Calculated properties

With r2SCAN+rVV10 and r2SCAN, we obtain for YInGeS₄ in P2₁, No. 4 a peak electromechanical coupling k² of the shear thickness mode of 1.5 %, a maximum e31,f of a clamped film of 0.35 C/m² and an energy-harvesting figure of merit FOM_max of 0.75 GPa.
Calculations on negative charge carriers (e⁻) in ordered Mg₀.₅Hg₀.₅Te in Pmn2₁, No. 31 with r2SCAN with spin–orbit coupling yield a Seebeck coefficient at 300 K and a carrier concentration of 1e+18 cm⁻³ of -217 μV K⁻¹, a Seebeck coefficient at 300 K and a carrier concentration of 1e+19 cm⁻³ of -75 μV K⁻¹ and a Seebeck coefficient at 300 K and a carrier concentration of 1e+20 cm⁻³ of -23 μV K⁻¹.
With HSE06 with spin–orbit coupling, we obtain for p-type transport in potassium hexafluoropalladate(IV) in P-3m1, No. 164 (remark: The holes are so heavy that they may hop rather than move in bands, which the calculation assumes) a Seebeck coefficient at 300 K and a carrier concentration of 1e+18 cm⁻³ of 798 μV K⁻¹, a Seebeck coefficient at 300 K and a carrier concentration of 1e+19 cm⁻³ of 599 μV K⁻¹, a Seebeck coefficient at 300 K and a carrier concentration of 1e+20 cm⁻³ of 401 μV K⁻¹ and a Seebeck coefficient at 300 K and a carrier concentration of 1e+21 cm⁻³ of 203 μV K⁻¹.
Calculations on tungsten digermanide in I4/mmm, No. 139 with r2SCAN yield a (1/ρ)(dρ/dT) at 300 K of 0.37 % per K, a volume resistivity at 77 K of 4.0 μΩ cm, an electrical resistivity ρ at 300 K of a 8 nm wire oriented along the most favourable of the three axes of 36 μΩ cm, a current-weighted average electron MFP ⟨ℓ⟩ at 300 K of 15 nm, a Drude scattering time τ at 300 K of 22 fs and a κe (Wiedemann–Franz, 300 K) of 27 W m⁻¹ K⁻¹.